* Cs2MnBr6, (111) surface slab, roughly 12 angstroms thick, using the ordered phase's crystallographic axes, outermost cesium atoms replaced by thallium: HSE06 E_vac − E_VBM 7.3 eV
* WSTe, molybdenum atom occupying a tungsten lattice site (MoW) (6-fold site) in a sheet, substitution level 1/12: HSE06 E_vac − E_VBM 5.4 eV
* Sc3Mo4 (I4/mmm), (100) surface, 6.3 Å film: HISS (remark: doubtful: it includes the strain energy of another functional's geometry) surface energy 2.3 J/m²
* rhombohedral Pt3Ni4 (R3m): PBEsol magnetic moment 0.5 Bohr magnetons per atom
* MnV2ZrO6 (R3), neutral Mn-on-Zr antisite, 40-atom cell: HSE06 calculated energy separation between the highest filled and lowest empty states 0.581 eV, total spin moment m_s of the cell 1 μ_B, largest local spin magnetic moment μ_spin 4.359 μ_B
* rhombohedral Sr3NiIrO6 (R-3c), indium atom occupying a nickel lattice site (InNi), substitution level 1/4: r2SCAN substitutional energy -1.6 eV
* hexagonal TaNb3C2N2 (P-6m2): r2SCAN mean atomic volume 11 Å3/atom
* monoclinic TaSn3S4Se4 (P2/m): HISS DOS near E_F (about ±0.4 eV) 0.136 states/eV per atom